crystal  case  functional  remark  result
hydroxylated monoclinic HfO2(-111), with 2.3 terminal OH and 2.3 bridging OH per nm²  C atom (bonded to 3 H and C) of intact adsorbed Si(nPr)(OMe)3, coverage 0.76 per nm²  r2SCAN ΔSCF on r2SCAN+rVV10 geometries  its lab check passed, but had no case like this  C 1s core-electron binding energy (CEBE) from the adsorbate-free substrate's vacuum level on a scale anchored to one measured line 289.80 eV
hydroxylated anatase TiO2 (001) facet with 4.7 singly coordinated OH groups per nm²  O atom (in ClMoO2; bonded to Mo; accepting an H bond from O) of the adsorbed product of the step O-H* + MoO2Cl2 → O-MoO2Cl* + HCl, adsorbate coverage of 0.78 per nm²  PBEsol ΔSCF on r2SCAN+rVV10 geometries  not checked against measurements; the real surface's full reconstruction is left out; the product may have lower forms  O 1s CLS vs. Mo-bonded O in gas-phase MoO2Cl2 -1.45 eV
N on O's site in amorphous In-Zn oxide (In:Zn = 1:3)  at an O site originally bonded to Zn at 1.97 Å, Zn at 1.99 Å, Zn at 2.06 Å, In at 2.22 Å  HSE06 (relaxed in HSE06)  a learned potential made the glass; not checked against measurements, and a related check on crystals missed; one site in one model  effective electron correlation energy (U) -0.22 eV
wurtzite-structure (B4) CoO(0001) with 5.7 bridging OH per nm², standing in for the native oxide of cobalt  reaction RuCp2 → C10H9Ru* + H* (by C-H scission, and then H2O leaves to the gas, taking the surface's OH with it; RuCp2 = bis(cyclopentadienyl)ruthenium), 1.40 nm² supercell, gas pressure 10 Pa  transition-state theory on r2SCAN+rVV10  this method missed its lab check on sticking probabilities; a higher saddle may lie on the way; an unconfirmed saddle; from a constrained structure, not a true saddle  Arrhenius activation energy E_a with the adsorbed state as initial state, T = 250 °C 0.65 eV; log10 of the attempt frequency for reaction from the adsorbed state in s⁻¹ at 250 °C 12.7; log10 of the rate constant from the adsorbed state in s⁻¹ at 250 °C 6.5; log10(k_−1/s⁻¹) for the reverse step at 250 °C 9.3; log10 γ (γ = reaction probability per collision) at 250 °C -5.7
the gas-phase reaction SiH3Cl + NH3 → SiH3(NH2) + HCl  -  transition-state theory on ωB97M-V//PBE0-D3(BJ)  not checked against measurements; the barrier from the reactants' complex may be much higher  log10 of the rate per molecule in s⁻¹ at a co-reactant partial pressure of 100 Pa and 200 °C -3.6; log10 of the rate per molecule in s⁻¹ at a co-reactant partial pressure of 100 Pa and 300 °C -2.5; log10 of the rate per molecule in s⁻¹ at a co-reactant partial pressure of 100 Pa and 400 °C -1.7
β-phase Si3N4 (0001) facet with areal densities [Si-H] = 6.0 nm⁻² and [NH] = 6.0 nm⁻²  reaction Si-H* + aniline → Si-NHPh* + H2, 1.50 nm² supercell, gas pressure 10 Pa  transition-state theory on rev-vdW-DF2//r2SCAN+rVV10  not checked against measurements  log10(k_des/s⁻¹) of the gaseous product at 250 °C 12.9
orthorhombic (Pca2_1) Hf0.5Zr0.5O2(001) ferroelectric capacitor with W(110) electrodes at zero bias  6 cation layers, ordered cation arrangement, mismatch taken up by straining the bcc W, abrupt interfaces, no domain walls, P = 0 taken at cubic fluorite  PBEsol on r2SCAN+rVV10 geometries  not checked against measurements; the film is so thin that its interfaces distort its middle  internal electric field along the film normal (positive along the polarization) 1.8 MV/cm
In2O3 (bixbyite), (111) surface, no adsorbates  reaction In* + MoF6(g) → [1 Mo in In's place, with 3 F adsorbed]* + InF3(g) at a top In atom (originally bonded to 5 O), in-plane supercell area: 1.78 nm2  rev-vdW-DF2//r2SCAN+rVV10  not checked against measurements  reaction energy of the conversion -0.83 eV